Ru (P63/mmc), Cu-C pair (Cu on Ru's site and interstitial C), 96-site supercell, 1.96 Å apart, sharing 4 host neighbours, C beside 5 Ru by r²SCAN (remark: not checked against measurements) → binding energy (positive if they attract) 0.205 eV
copper (Cu) (Fm$\bar{3}$m), substitutional Co-F pair (both on Cu sites), 108-site supercell, 4.05 Å apart on lattice sites 3.57 Å apart, no shared host neighbours by PBEsol on rescaled r2SCAN geometries (remark: the same calculation in r2SCAN missed its lab check on indium's pairs in Cu and Ag) → binding energy (positive if they attract) -0.014 eV